Simulation summary

compound	space group	system	method	remark	result	measured
rhombohedral Cu3 Pd3 Sn2	R3m	same cell size and shape as Co$_{3}$Cu$_{3}$Sn$_{2}$	PW91	-	D(E) averaged from about 0.2 eV below to about 0.2 eV above E$_{F}$ 0.304 states/eV per atom	-
Fe3Co2Ni	P4/mmm	+3% uniaxial strain along [001]	PW91	-	magnetization M 2.02 μB per atom	-
cubic Te2 Ti1	Fd-3m	-	DFT-LDA	-	D$_{calc}$ 6.584 g/cm³; mean NN distance 2.724 Å; a-axis length 10.69 Å; Ti-site bond length averaged over the 6 nearest neighbours 2.724 Å	Te2 Ti1 (CdI2 type, P-3m1): density = 6.26 g/cm³ (X-ray diffraction)
rhombohedral B1 In1 N2	R3m	-	PET-OMAD-S (machine-learned potential)	doubtful: the cell is unstable against strain in DFT	elastic tensor component C$_{11}$ 83.31 GPa; elastic tensor component C$_{12}$ 268.1 GPa; elastic tensor component C$_{13}$ 110.5 GPa; elastic tensor component C$_{33}$ 529.8 GPa; elastic tensor component C$_{44}$ 69.12 GPa	-
In2NP	P-4m2	-	PBE+D3(BJ)	-	volume per atom 20.5 Å³ per atom	-
trigonal Cd1 Hg1 Se2	P3m1	(11-20) in-plane biaxial strain of -4.5%, no out-of-plane cell relaxation	GGA-PBEsol	-	strain energy 43.96 meV atom⁻¹; half-trace of the in-plane stress tensor (compression negative) -5.121 GPa	-
2H-ZnSe	-	+1% strain along the [0001] axis, no transverse cell relaxation	Stillinger-Weber (force field)	-	strain energy 0.740 meV atom⁻¹; uniaxial stress (+ tensile, − compressive) 1.050 GPa	-
GeSiO4	F-43m	-	rigid-ion Morse (force field)	-	volume per atom 18.9 Å³ per atom	-
Zr4BNS2	P-3m1	-	PET-OMat-S (machine-learned potential)	-	Voigt–Reuss–Hill shear modulus 97.39 GPa; Young's modulus E in the Hill approximation 240.8 GPa; elastic tensor component C$_{11}$ 256.2 GPa; elastic tensor component C$_{12}$ 90.50 GPa; elastic tensor component C$_{13}$ 97.75 GPa; elastic tensor component C$_{33}$ 287.9 GPa	-
LuYNi4Si4	C2/m	+1.5% biaxial strain in the (001) plane	GGA-PBEsol	-	a-axis length 10.33 Å; b-axis lattice constant 3.964 Å; lattice parameter c 7.751 Å; D$_{calc}$ 6.945 g/cm³; mean NN distance 2.416 Å; shortest Si–neighbor distance in the first coordination shell 2.255 Å	-
CuIn2	Amm2	at 2 GPa	GGA-PBEsol	-	volume per atom 20.8 Å³ per atom	-
tetragonal O6 Ru1 Sn1 Sr2	I4/m	uniaxial [001] strain of -1.6%	SevenNet-0 (machine-learned potential)	-	strain energy 1.907 meV atom⁻¹; uniaxial stress (+ tensile, − compressive) -2.927 GPa	-